Computed values

amorphous sp²-BN, reaction B-N + HF → B-F + H-N of one molecule with one B-N bond, attack on B bonded to 3 N, cleaving one typical 1.46 Å bond to N that links 3 B, at 121° and 129° to that bond / transition-state theory on r2SCAN+rVV10 (remark: not checked against measurements; the glass is a bond-switching model; no tunnelling or back reaction) / log10 of the prefactor in s⁻¹ (including the zero-point term, 25 °C): 13.4 / log10 of the rate constant in s⁻¹ (once the molecule is beside the bond, 400 °C): 3.8 / log10 of the rate per bond in s⁻¹ (in equilibrium with the gas at 1 bar, 400 °C): 1.0 / log10 of the prefactor in s⁻¹ (including the zero-point term, 400 °C): 12.6 / log10 of the rate constant in s⁻¹ (once the molecule is beside the bond, 900 °C): 7.3 / log10 of the rate per bond in s⁻¹ (in equilibrium with the gas at 1 bar, 900 °C): 3.0
C2H2 adsorbed at the (011) face of IrSi with Si termination (axis convention b < a < c) / detailed balance with unit sticking on RPBE//rev-vdW-DF2 (remark: the same calculation in rev-vdW-DF2 missed its lab check on binding energies) / log10 of the desorption rate constant in s⁻¹ (200 °C): 1.4 / log10 of the desorption rate constant in s⁻¹ (300 °C): 4.2 / log10 of the desorption rate constant in s⁻¹ (400 °C): 6.2
dried amorphous SiO2 surface with strained, exposed Si and a free OH density of 1.4 nm⁻², O atom (bonded to Ru, and to Si of the surface) of intact adsorbed RuO4, at a coverage of 0.69/nm² / r2SCAN ΔSCF on r2SCAN+rVV10 geometries (remark: not checked against measurements; one small patch, and a learned potential made the glass; the surface is metastable, as it has a lower form) / initial-state part of the O 1s shift (relative to O bonded to Ru in gaseous RuO4): 0.30 eV
fcc Rh(111) after random deposition of 14.0 O atoms per nm² and a subsequent anneal, mean over 2 configurations, 100 Å² surface unit cell / r2SCAN + Boltzmann transport (remark: this method missed its lab check; some of the deposited atoms didn't stay) / diffuseness 1 - p of electron scattering (share of drift momentum lost, 0 if specular): 0.880 / added resistivity times thickness per surface of a thick film: 4.56 μΩ cm nm
the gas-phase dissociative electron attachment e⁻ + InMe2(Me-amd) → InMe(Me-amd)⁻ + CH3, Me-amd: N,N'-dimethylacetamidinato / B2GP-PLYP-D3(BJ)//ωB97X-D3(BJ) (remark: not checked against measurements) / thermochemical threshold energy at 0 K: 1.52 eV
gaseous NiF(dmamp), name: (1-dimethylamino-2-methyl-2-propoxo)fluoronickel / ωB97M-V//ωB97X-D3(BJ) / ground-state spin multiplicity: 3
4H-SiC in P63mc, F on C's site, on the 2b site with 4 Si neighbours at a mean 1.88 Å / DD-RSH-CAM / highest stable charge: 3 e / lowest stable charge: -1 e
gaseous ZrHF3, name: trifluorohydridozirconium / ωB97M-V without VV10//ωB97X-D3(BJ) (remark: not checked against measurements) / mean static electronic polarizability: 5.85 Å³
rhombohedral BaTiO3, barium-site chromium / DFT (r2SCAN) / unpaired electrons (charge +4): 0.0 / unpaired electrons (charge +3): 1 / unpaired electrons (charge +1): 3 / unpaired electrons (charge 0): 4 / local moment on the Cr atom (charge +3, in its PAW sphere): 1.06 μB / local moment on the Cr atom (charge +1, in its PAW sphere): 2.66 μB
amorphous InGaZnO4 of low density (5.53 g/cm³), O atom (bonded to 3 In and 1 Zn; 2.69 Å from the defect) at an O vacancy (charge 0; the missing O was bonded to 3 In and 1 Ga; nearest metals In at 1.7 Å, Ga at 1.8 Å, In at 2.4 Å, In at 2.6 Å and Zn at 3.3 Å) / HSE06 on r2SCAN geometries (remark: such values missed their lab check; a learned potential made the glass; the sign means little, as η is near 1) / quadrupole coupling C_Q of ¹⁷O: -2.65 MHz
polar Pca2₁ phase of HfO2 with 6.25 cat.% Ce, (001)-oriented film, ε = -2% (biaxial), one Hf30Ce2O64 special quasirandom structure, monodomain, x1 along the long cell axis, x3 along P referenced to fluorite / DFT (r2SCAN) (remark: not checked against measurements) / piezoelectric constant e33: -0.74 C/m² / piezoelectric constant e31: -1.00 C/m² / piezoelectric constant e32: -1.43 C/m² / piezoelectric constant e15: -0.03 C/m² / piezoelectric constant e24: 0.78 C/m²
amorphous HfO2 with 6.7 OH per nm², tetrakis(dimethylamido)hafnium adsorbed on a full inhibitor layer of methanesulfonic acid (bound by MeSO3H + OH* → CH3SO3* + H2O; 4.2 per nm²), 1.19 nm² cell / r2SCAN+rVV10 (remark: one patch of a glass that a learned potential made) / shortest distance from the molecule's Hf to an inhibitor's O: 2.39 Å / height of the precursor's Hf above the undisturbed layer's top heavy atom: 2.4 Å / net Bader charge of the adsorbed molecule: 0.00 e
wurtzite AlN in P63mc, hexagonal, missing nitrogen atom, charge -2, spin 1/2, about Cs symmetry, nucleus: Al with 4 N at 1.87 to 1.91 Å, 3.35 Å from the atom with the most spin, mean of 2 alike / PBEsol on HSE06 geometries (remark: the isotropic part lacks core polarization) / isotropic ²⁷Al hyperfine coupling a: 17.2 MHz / axial ²⁷Al hyperfine coupling b (A∥ = a + 2b): 1.02 MHz
a-In-Zn-O (cation ratio In:Zn = 1:5), O atom (neighbours Zn at 1.92 Å (which has 3 O), Zn at 1.95 Å (4 O), Zn at 1.97 Å (4 O), Zn at 2.11 Å (4 O); 3.3 Å from the defect) at an O vacancy holding one H (charge 0; as H on metal; the missing O was bonded to 2 In and 1 Zn; nearest metals In at 2.3 Å, Zn at 2.5 Å, Zn at 2.6 Å, In at 2.7 Å and In at 2.8 Å) / DFT (r2SCAN) (remark: a learned potential made the glass; the structure isn't a minimum in HSE06; this form is never the stable one in HSE06) / net s spin on the atom (in its PAW sphere): 0.003 electrons / net p spin on the atom (in its PAW sphere): 0.049 electrons
ZrNiGa in P-62m / hybrid DFT (HSE06) (remark: not checked against measurements; the lattice has imaginary phonons at 295 K in one or more functionals) / product ρλ of resistivity and mean free path (constant mean free path, along a): 243 ×10⁻¹⁶ Ω m² / product ρλ of resistivity and mean free path (constant mean free path, along c): 9.04 ×10⁻¹⁶ Ω m² / product ρλ of resistivity and mean free path (constant mean free path, averaged over directions): 25.2 ×10⁻¹⁶ Ω m²
a-In-Zn-O (cation ratio In:Zn = 2:1), Zn atom (neighbours O at 1.94, 1.95, 2.02 and 2.05 Å; H at 1.85 Å; nearest metal Zn at 2.75 Å; 1.85 Å from the defect) at interstitial H (charge 0; as H on metal; nearest metals Zn at 1.8 Å, Zn at 1.9 Å, Zn at 2.4 Å, In at 2.6 Å and In at 2.9 Å) / DFT (r2SCAN) (remark: a learned potential made the glass; the structure isn't a minimum in HSE06; the isotropic part lacks core polarization; this form is never the stable one in HSE06) / isotropic ⁶⁷Zn hyperfine coupling: -50.7 MHz / principal ⁶⁷Zn hyperfine value (smallest in size): -41.9 MHz / principal ⁶⁷Zn hyperfine value (middle in size): -47.6 MHz / principal ⁶⁷Zn hyperfine value (largest in size): -62.8 MHz
Ru(acac)3 on Ru(0001) with 13.2 preadsorbed Al atoms per nm², 1.59 nm² cell, acac: acetylacetonate / rev-vdW-DF2 (remark: the search may have missed a lower arrangement of the layer) / longest C-C bond length within the adsorbate: 1.51 Å / longest Ru-O bond length within the adsorbate: 2.02 Å / longest C-O bond length within the adsorbate: 1.29 Å
amorphous In-Ga-Zn-O (In:Ga:Zn = 3:1:2), O atom (bonded to 2 In and 1 Zn; to 3 In and 1 Zn without the defect; 2.63 Å from the defect) at an O vacancy holding one H (charge -1; as H on metal; the missing O was bonded to 2 In and 2 Zn; nearest metals In at 1.3 Å, In at 1.7 Å, In at 2.8 Å, Zn at 3.8 Å and Ga at 3.8 Å) / LAK on r2SCAN geometries (remark: such values missed their lab check; a learned potential made the glass; metals trap two of the electrons, and in HSE06 such forms are almost never as stable as charge +1) / quadrupole coupling C_Q of ¹⁷O: 4.93 MHz
diamond cubic Si, hydrogen in an interstitial position, most stable geometry for each charge state / DFT (r2SCAN) / relaxation volume (charge +1, Fermi level at the valence band top): 9.3 Å³ / relaxation volume (charge +1, Fermi level at the conduction band bottom): 6.5 Å³ / slope of the formation energy with tensile biaxial strain in the (001) plane (charge +1, Fermi level at the valence band top): -71 meV/% / slope of the formation energy with tensile strain under uniaxial stress along [110] (charge +1, Fermi level at the valence band top, minimum over orientations): -50 meV/% / slope of the formation energy with tensile strain under uniaxial stress along [110] (charge +1, Fermi level at the valence band top, maximum over orientations): -17 meV/%
equilibrium in water between reactants [TeO(OH)5]⁻ + HF and products [TeOF(OH)4]⁻ + H2O / r2SCAN-D4/SMD//B3LYP-D4 with no outer waters (remark: not checked against measurements, and ωB97M-V/SMD's mean absolute error on binding constants is 8.1 log units) / log10 of the equilibrium constant at 25 °C: 7.8
B substituting for Si at the coincidence interface of tetragonal MoSi2(110) with Si-terminated 3C-SiC(111), most favorable segregation site, 1 solute per 0.71 nm², supercell with 4:9 surface cells, rotation angle 0.1°, in-plane strains in SiC of -2% and -2.3% / DFT (r2SCAN) (remark: an idealized interface, with no sites tried inside the SiC) / shortest B-Si distance from the solute: 1.98 Å / shortest B-Mo distance from the solute: 2.41 Å / Voronoi volume of the B solute: 12.4 Å³
single interstitial Cu atom in a-TeO2, charge state q = 0, lowest-energy site per supercell, averaged over supercells / DFT (r2SCAN) (remark: this method missed its lab check; a learned potential made the glass) / distance from Cu to its nearest atom: 1.92 Å
single gas-phase pair of neutral B and Bi atoms, unrestricted formalism, lowest electronic state obtained / scalar-relativistic r2SCAN / net number of unpaired spins (2 Å apart): 2
monoclinic HfO2(010) between TiN(001) electrodes with 3.7 more O per nm², O atom (bonded to 4 Hf at 2.12 to 2.33 Å; 2.5 Å from the defect's centre; 4.3 Å into the monoclinic HfO2(010) from the electrode's outer plane) at an O vacancy (2.0 Å into the monoclinic HfO2(010) from the electrode's outer plane) in a stack / r2SCAN ΔSCF (remark: atoms' shifts narrowly missed their lab check; one small model of the interface; a lower structure may be missing) / core-level O 1s binding-energy shift (relative to the same atom without the defect): 0.12 eV